Computed values

Calculations on Cu2NiCo4 in R3m with DFT-r2SCAN yield a unit-cell parameter a of 2.471 Å, a c of 43.51 Å, a mass per unit volume of 9.130 g/cc, an average distance from each atom to its closest neighbor of 2.459 Å and a shortest interatomic distance of 2.431 Å.

With DFT-r2SCAN, we obtain for Ag2CaSi2 in Fmmm a unit-cell parameter a of 6.011 Å, a unit-cell edge length b of 6.016 Å, a c of 10.54 Å, a mass per unit volume of 5.439 g/cc, an average distance from each atom to its closest neighbor of 2.595 Å and a mean nearest-neighbour (NN) distance of silicon for a coordination number of 5 of 2.535 Å.

With DFT-r2SCAN, we obtain for a Zn-on-Ga substitution (site 6 of 6) in AlGa6P4As3 in Imm2 (1/12 substitution) a unit-cell parameter a of 3.911 Å, a unit-cell edge length b of 3.923 Å, a c of 38.83 Å, a ⟨dNN⟩ (dopant site, 4-fold coordination) of 2.371 Å and a per-atom volume change ΔV/V0 of -0.212 %.

Calculations on Cu2AgNi2Co7 in Cm with DFT-PBEsol yield a unit-cell parameter a of 12.76 Å, a unit-cell edge length b of 3.513 Å and a c of 7.168 Å.

With DFT-r2SCAN, we obtain for a W-on-Cr substitution in Cr2Mo in Fd-3m (1/16 substitution) a unit-cell parameter a of 6.800 Å, a ⟨dNN⟩ (dopant site, 6-fold coordination) of 2.510 Å and a per-atom volume change ΔV/V0 of 1.932 %.

With DFT-r2SCAN, we obtain for a F-on-O substitution (4-fold site) in LaBa2SbO6 in C2/m (1/24 substitution) a unit-cell parameter a of 10.63 Å, a unit-cell edge length b of 6.176 Å, a c of 6.138 Å and a per-atom volume change ΔV/V0 of 1.672 %.

With DFT-r2SCAN, we obtain for Pb4STe3 in P-1 a unit-cell parameter a of 4.523 Å, a unit-cell edge length b of 7.817 Å, a c of 7.830 Å, a mass per unit volume of 7.909 g/cc, an average distance from each atom to its closest neighbor of 3.125 Å and a mean nearest-neighbour (NN) distance of sulfur for a coordination number of 6 of 3.055 Å.

Calculations on a Bi-on-Cu substitution in MnCuBr6 in C2/m (1/4 substitution) with rVV10 yield a unit-cell parameter a of 6.422 Å, a unit-cell edge length b of 11.05 Å, a c of 6.425 Å, a ⟨dNN⟩ (dopant site, 4-fold coordination) of 2.887 Å and a per-atom volume change ΔV/V0 of 6.025 %.